DFT results

| formula | case | functional | remark | (+2/0) charge transition level above the a-InGa₃Zn₂O₈ VBM [eV] |
|---|---|---|---|---|
| V_O defect in the interface region of a-HfO₂ on a-InGa₃Zn₂O₈ | site with 2 Hf and 1 Zn neighbors in amorphous HfO₂, 0.9 Å away from interface 2 | TASK | one site in one model; not converged with the cell's size; a lower structure may be missing; the same calculation in HSE06 missed its lab check | 2.62 |